First-principles data

4H-SiC (P6_3mc, #186), B-O pair (B_{C}–O_{C}), 4H polytype, charge +1, on the C site with 4 Si at 1.89 Å and the C site with 4 Si at 1.88 to 1.90 Å | r²SCAN (remark: such values missed their lab check) | initial-state C 1s BE shift vs. the perfect crystal (avg. of 2 atoms, 3.4 Å from defect center): 0.65 eV | initial-state shift in C 1s core-electron binding energy (ΔCEBE) from its perfect-crystal value, for a single atom 3.8 Å from the defect center: 0.57 eV | initial-state C 1s BE shift vs. the perfect crystal (avg. of 2 atoms, 4.0 Å from defect center): 0.64 eV | initial-state C 1s BE shift vs. the perfect crystal (avg. of 2 atoms, 4.4 Å from defect center): 0.55 eV